| compound | space group | functional | plasma frequency [eV] | rms Fermi velocity [×10⁵ m/s] | resistivity times mean free path [×10⁻¹⁶ Ω m²] | lowest plasma frequency [eV] | highest plasma frequency [eV] | resistivity times mean free path along best axis [×10⁻¹⁶ Ω m²] |
|---|---|---|---|---|---|---|---|---|
| tetragonal NiAu₂Zn₄ intermetallic | No. 139 | r²SCAN | 7.45 | 9.48 | 8.66 | 7.20 | 7.56 | 8.41 |
| hexagonal Pu₅Pb₄ intermetallic | No. 193 | r²SCAN | 1.92 | 1.83 | 43.8 | 1.46 | 2.60 | 24.9 |
| hexagonal CeAuIn intermetallic | No. 189 | r²SCAN | 2.62 | 3.70 | 27.9 | 1.97 | 3.59 | 15.4 |
| tetragonal Sc₄ZrRu₅ intermetallic | No. 123 | r²SCAN | 6.47 | 6.67 | 8.49 | 6.10 | 6.64 | 8.14 |